compound & case & theory & remark & result \\
\hline
non-crystalline In–Ga–Zn oxide with [In]:[Ga]:[Zn] = 3:2:1 & O atom (bonded to 1 In, 1 Ga and 2 Zn; 2.68 Å from the defect) at an O vacancy holding one H (charge +1; as H on metal; the missing O was bonded to 1 In, 1 Ga and 2 Zn; nearest metals In at 2.0 Å, Zn at 2.1 Å, Zn at 2.3 Å, Ga at 2.5 Å and In at 3.6 Å) & HSE06 on r2SCAN geometries & such values missed their lab check; a learned potential made the glass; includes a lasting rearrangement of the glass & ¹⁷O QCC (C_Q) -4.11 MHz \\
amorphous In-Ga oxide (In:Ga = 1:2) & O atom (bonded to 3 In and 1 Ga; 3.99 Å from the defect) at an O vacancy holding two H (charge 0; as two H on metals; the missing O was bonded to 3 Ga; nearest metals Ga at 1.9 Å, Ga at 2.3 Å, Ga at 2.4 Å, Ga at 2.9 Å and Ga at 3.0 Å) & HSE06 on r2SCAN geometries & such values missed their lab check; a learned potential made the glass & ¹⁷O QCC (C_Q) 4.66 MHz \\
amorphous In-Zn oxide (In:Zn = 1:1) & O atom (bonded to 2 In and 1 Zn at 1.95 to 2.15 Å), defect-free, quenched sample 5 & HSE06 on r2SCAN geometries & such values missed their lab check; a learned potential made the glass & ¹⁷O QCC (C_Q) 3.14 MHz \\
a-InZnO (In:Zn = 1:3) & O atom (bonded to 2 In and 2 Zn; 3.35 Å from the defect) at an O vacancy holding one H (charge -1; as H on metal; the missing O was bonded to 2 In and 2 Zn; nearest metals Zn at 2.1 Å, In at 2.2 Å, In at 2.3 Å, Zn at 2.8 Å and Zn at 3.0 Å) & DFT-r2SCAN & such values missed their lab check; a learned potential made the glass; it may ionize in a larger cell; metals trap two of the electrons, and in HSE06 such forms are almost never as stable as charge +1 & ¹⁷O QCC (C_Q) 3.62 MHz; asymmetry η_Q of the quadrupole coupling tensor 0.42 \\
amorphous In-Ga-Zn oxide (In:Ga:Zn = 1:3:2) & O atom (bonded to 2 Ga and 1 Zn at 1.83 to 1.95 Å), defect-free, quenched sample 6 & DFT-r2SCAN & such values missed their lab check; a learned potential made the glass & ¹⁷O QCC (C_Q) 5.67 MHz; asymmetry η_Q of the quadrupole coupling tensor 0.34 \\
am-Ga₂O₃ & O atom (bonded to 3 Ga; 3.61 Å from the defect) at an O vacancy holding one H (charge +1; as H on metal; the missing O was bonded to 3 Ga; nearest metals Ga at 1.8 Å, Ga at 2.2 Å, Ga at 2.3 Å, Ga at 3.1 Å and Ga at 3.6 Å) & HSE06 on r2SCAN geometries & such values missed their lab check; a learned potential made the glass & ¹⁷O QCC (C_Q) 5.03 MHz \\
amorphous In-Ga-Zn oxide (In:Ga:Zn = 2:3:1) & O atom (bonded to 2 In and 1 Ga; 3.55 Å from the defect) at an O vacancy holding one H (charge +1; as H on metal; the missing O was bonded to 2 In and 2 Ga; nearest metals Ga at 1.9 Å, Ga at 2.2 Å, In at 2.4 Å, In at 2.4 Å and Zn at 3.5 Å) & HSE06 on r2SCAN geometries & such values missed their lab check; a learned potential made the glass & ¹⁷O QCC (C_Q) 4.75 MHz \\
non-crystalline In–Ga–Zn oxide with [In]:[Ga]:[Zn] = 5:1:6 & O atom (bonded to 3 In and 1 Zn; 3.26 Å from the defect) at an O vacancy (charge 0; the missing O was bonded to 3 In and 1 Zn; nearest metals Zn at 1.6 Å, In at 2.1 Å, In at 2.3 Å, In at 2.8 Å and In at 2.9 Å) & HSE06 on r2SCAN geometries & such values missed their lab check; a learned potential made the glass & ¹⁷O QCC (C_Q) -1.84 MHz \\
a-GaZnO (Ga:Zn = 2:1) & O atom (bonded to 3 Ga; 2.67 Å from the defect) at interstitial H (charge -1; as H on metal; nearest metals Zn at 1.6 Å, Ga at 1.9 Å, Ga at 2.9 Å, Ga at 2.9 Å and Ga at 3.0 Å) & HSE06 on r2SCAN geometries & such values missed their lab check; a learned potential made the glass; usually not the lowest form at this charge & ¹⁷O QCC (C_Q) 5.51 MHz \\
a-InGaO (In:Ga = 1:5) & O atom (neighbours Ga at 1.87 Å (which has 4 O), Ga at 1.91 Å (3 O), In at 2.20 Å (6 O); 1.95 Å from the defect) at an O vacancy holding one H (charge -1; as H on metal; the missing O was bonded to 3 Ga; nearest metals Ga at 1.6 Å, Ga at 1.8 Å, Ga at 2.5 Å, Ga at 3.4 Å and Ga at 3.6 Å) & LAK on r2SCAN geometries & such values missed their lab check; a learned potential made the glass; metals trap two of the electrons, and in HSE06 such forms are almost never as stable as charge +1 & ¹⁷O QCC (C_Q) 4.65 MHz; asymmetry η_Q of the quadrupole coupling tensor 0.30 \\
amorphous In-Ga-Zn oxide (In:Ga:Zn = 1:4:1) & O atom (bonded to 2 In and 1 Ga; 2.82 Å from the defect) at an O vacancy holding one H (charge -1; as H on metal; the missing O was bonded to 3 Ga; nearest metals Ga at 1.7 Å, Ga at 1.7 Å, Ga at 1.7 Å, Ga at 3.5 Å and Ga at 3.7 Å) & HSE06 on r2SCAN geometries & such values missed their lab check; a learned potential made the glass; metals trap two of the electrons, and in HSE06 such forms are almost never as stable as charge +1 & ¹⁷O QCC (C_Q) 5.30 MHz \\
am-In₂O₃ & O atom (bonded to 4 In at 2.14 to 2.29 Å), defect-free, melt-quenched sample 7 & DFT-r2SCAN & such values missed their lab check; a learned potential made the glass & ¹⁷O QCC (C_Q) 2.82 MHz; asymmetry η_Q of the quadrupole coupling tensor 0.41 \\
non-crystalline In–Ga–Zn oxide with [In]:[Ga]:[Zn] = 1:1:2 & O atom (bonded to 2 In and 2 Zn at 2.01 to 2.18 Å), defect-free, melt-quenched sample 8 & HSE06 on r2SCAN geometries & such values missed their lab check; a learned potential made the glass & ¹⁷O QCC (C_Q) -4.41 MHz \\
a-InZnO (In:Zn = 1:2) & O atom (bonded to 1 In and 3 Zn at 1.93 to 2.20 Å), defect-free, melt-quenched sample 7 & DFT-r2SCAN & such values missed their lab check; a learned potential made the glass & ¹⁷O QCC (C_Q) 1.16 MHz; asymmetry η_Q of the quadrupole coupling tensor 0.40 \\
amorphous In-Zn oxide (In:Zn = 2:1) & O atom (bonded to 3 In and 1 Zn; 3.18 Å from the defect) at an O vacancy (charge +2; the missing O was bonded to 3 In and 1 Zn; nearest metals Zn at 2.0 Å, In at 2.4 Å, In at 2.5 Å, In at 2.6 Å and In at 3.3 Å) & LAK on r2SCAN geometries & such values missed their lab check; a learned potential made the glass; the sign means little, as η is near 1 & ¹⁷O QCC (C_Q) 2.82 MHz \\
non-crystalline In–Ga–Zn oxide with [In]:[Ga]:[Zn] = 2:1:2 & O atom (of a hydroxyl; neighbours In at 2.12 Å (which has 6 O), In at 2.17 Å (5 O); H at 0.970 Å; 0.97 Å from the defect) at interstitial H (charge -1; as a hydroxyl; nearest metals In at 2.6 Å, In at 2.6 Å, Zn at 2.8 Å, In at 2.9 Å and Zn at 3.1 Å) & LAK on r2SCAN geometries & such values missed their lab check; a learned potential made the glass; it may ionize in a larger cell; metals trap two of the electrons, and in HSE06 such forms are almost never as stable as charge +1 & ¹⁷O QCC (C_Q) -6.88 MHz; asymmetry η_Q of the quadrupole coupling tensor 0.55 \\
a-InGaO (In:Ga = 1:1) & O atom (bonded to 1 In and 2 Ga; 3.42 Å from the defect) at an O vacancy (charge +2; the missing O was bonded to 1 In and 2 Ga; nearest metals Ga at 2.2 Å, Ga at 2.3 Å, In at 2.5 Å, Ga at 2.8 Å and Ga at 3.6 Å) & LAK on r2SCAN geometries & such values missed their lab check; a learned potential made the glass & ¹⁷O QCC (C_Q) 5.39 MHz \\
amorphous In-Ga-Zn oxide (In:Ga:Zn = 3:1:1) & O atom (bonded to 2 In and 1 Ga; to 3 In and 1 Ga without the defect; 3.71 Å from the defect) at interstitial H (charge -1; as a hydroxyl; nearest metals Ga at 2.4 Å, Zn at 2.5 Å, In at 2.6 Å, In at 2.8 Å and In at 2.9 Å) & DFT-r2SCAN & such values missed their lab check; a learned potential made the glass; it may ionize in a larger cell; metals trap two of the electrons, and in HSE06 such forms are almost never as stable as charge +1; includes a lasting rearrangement of the glass & ¹⁷O QCC (C_Q) 2.87 MHz; asymmetry η_Q of the quadrupole coupling tensor 0.87 \\
non-crystalline In–Ga–Zn oxide with [In]:[Ga]:[Zn] = 1:3:6 & O atom (bonded to 4 Zn; 2.97 Å from the defect) at two interstitial H from a split H2 (charge 0; as one H on metal and a hydroxyl; the metals nearest to either H are Zn at 1.7 Å, Zn at 1.8 Å, Ga at 2.3 Å, Zn at 2.5 Å and In at 2.7 Å) & HSE06 on r2SCAN geometries & such values missed their lab check; a learned potential made the glass & ¹⁷O QCC (C_Q) -1.96 MHz \\
a-InZnO (In:Zn = 1:5) & O atom (bonded to 3 In and 1 Zn; 3.86 Å from the defect) at an O vacancy with one H 3.5 Å away (charge -1; as H on metal; the missing O was bonded to 1 In and 3 Zn; the metals nearest to the vacant site are In at 1.6 Å, Zn at 1.9 Å, Zn at 2.6 Å, Zn at 2.6 Å and Zn at 3.0 Å) & DFT-r2SCAN & such values missed their lab check; a learned potential made the glass; metals trap two of the electrons, and in HSE06 such forms are almost never as stable as charge +1; includes a lasting rearrangement of the glass & ¹⁷O QCC (C_Q) 1.91 MHz; asymmetry η_Q of the quadrupole coupling tensor 0.24 \\
a-GaZnO (Ga:Zn = 1:2) & O atom (neighbours Zn at 1.80 Å (which has 3 O), Ga at 1.89 Å (4 O), Zn at 1.99 Å (5 O), Zn at 2.16 Å (4 O); 3.59 Å from the defect) at an O vacancy (charge +2; the missing O was bonded to 1 Ga and 3 Zn; nearest metals Zn at 2.5 Å, Zn at 2.7 Å, Zn at 2.8 Å, Zn at 2.9 Å and Ga at 3.0 Å) & DFT-r2SCAN & such values missed their lab check; a learned potential made the glass; includes a lasting rearrangement of the glass & ¹⁷O QCC (C_Q) 2.98 MHz; asymmetry η_Q of the quadrupole coupling tensor 0.65 \\
a-InGaO (In:Ga = 2:1) & O atom (bonded to 1 In and 3 Ga at 1.87 to 2.44 Å), defect-free, melt-quenched sample 7 & DFT-r2SCAN & such values missed their lab check; a learned potential made the glass & ¹⁷O QCC (C_Q) 2.39 MHz; asymmetry η_Q of the quadrupole coupling tensor 0.40 \\
a-GaZnO (Ga:Zn = 5:1) & O atom (bonded to 2 Ga and 1 Zn at 1.83 to 1.98 Å), defect-free, melt-quenched sample 5 & DFT-r2SCAN & such values missed their lab check; a learned potential made the glass & ¹⁷O QCC (C_Q) 5.48 MHz; asymmetry η_Q of the quadrupole coupling tensor 0.55 \\
amorphous Ga-Zn oxide (Ga:Zn = 1:1) & O atom (bonded to 2 Ga and 1 Zn at 1.81 to 1.94 Å), defect-free, quenched sample 7 & DFT-r2SCAN & such values missed their lab check; a learned potential made the glass & ¹⁷O QCC (C_Q) 5.23 MHz; asymmetry η_Q of the quadrupole coupling tensor 0.68 \\
non-crystalline In–Ga–Zn oxide with [In]:[Ga]:[Zn] = 1:2:1 & O atom (bonded to 2 Ga and 1 Zn; 2.81 Å from the defect) at interstitial H (charge -1; as H on metal; nearest metals Zn at 1.6 Å, Ga at 1.9 Å, Ga at 3.0 Å, Ga at 3.1 Å and Ga at 3.2 Å) & LAK on r2SCAN geometries & such values missed their lab check; a learned potential made the glass; usually not the lowest form at this charge & ¹⁷O QCC (C_Q) 4.68 MHz \\
a-GaZnO (Ga:Zn = 1:5) & O atom (bonded to 1 Ga and 3 Zn; 3.85 Å from the defect) at interstitial H (charge +1; as a hydroxyl; nearest metals Zn at 2.5 Å, Zn at 2.5 Å, Zn at 2.6 Å, Zn at 2.8 Å and Zn at 2.9 Å) & DFT-r2SCAN & such values missed their lab check; a learned potential made the glass; includes a lasting rearrangement of the glass; the sign means little, as η is near 1 & ¹⁷O QCC (C_Q) 3.06 MHz; asymmetry η_Q of the quadrupole coupling tensor 0.99 \\
amorphous InGaZnO4 of low density (5.53 g/cm³) & O atom (bonded to 2 In and 1 Zn; 3.10 Å from the defect) at an O vacancy holding two H (charge 0; as two H on metals; the missing O was bonded to 3 In and 1 Ga; nearest metals Ga at 1.9 Å, In at 2.3 Å, In at 2.4 Å, In at 2.8 Å and Zn at 3.3 Å) & DFT-r2SCAN & such values missed their lab check; a learned potential made the glass; includes a lasting rearrangement of the glass & ¹⁷O QCC (C_Q) 4.11 MHz; asymmetry η_Q of the quadrupole coupling tensor 0.25 \\
non-crystalline In–Ga–Zn oxide with [In]:[Ga]:[Zn] = 2:1:3 & O atom (bonded to 2 In and 1 Zn; 2.86 Å from the defect) at interstitial H (charge -1; as H on metal; nearest metals In at 1.9 Å, In at 2.0 Å, In at 3.0 Å, Zn at 3.5 Å and Zn at 3.6 Å) & DFT-r2SCAN & such values missed their lab check; a learned potential made the glass; usually not the lowest form at this charge; includes a lasting rearrangement of the glass & ¹⁷O QCC (C_Q) 4.46 MHz; asymmetry η_Q of the quadrupole coupling tensor 0.56 \\
a-InZnO (In:Zn = 5:1) & O atom (bonded to 2 In and 2 Zn at 2.00 to 2.27 Å), defect-free, melt-quenched sample 3 & HSE06 on r2SCAN geometries & such values missed their lab check; a learned potential made the glass & ¹⁷O QCC (C_Q) 3.55 MHz \\